DFT results

| formula | symmetry | method | net magnetic moment [μB per atom] |
|---|---|---|---|
| Ta₃GeC | Cmcm | DFT-r2SCAN | 0.00 |
| Ti₃CdC₂ MAX phase | - | DFT-r2SCAN | 0.00 |
| LiY₂AlO (lithium yttrium aluminum oxide) | P4/mmm | DFT-r2SCAN | 0.00 |
| Cu-Ga compound Cu₃Ga | P6₃/mmc | DFT-r2SCAN | 0.00 |
| Rh-Ir compound Rh₈Ir | I4/mmm | DFT-r2SCAN | 0.00 |
| CuZn₂AlS₄ (copper zinc aluminum sulfide) | I4̄2m | r2SCAN+rVV10 | 0.00 |
| NiIr₃O₆ (nickel iridium oxide) | P2/m | DFT-r2SCAN | 0.16 |
| Mg2CdZnSe4 | I-42m | DFT-HSE06 | 0.00 |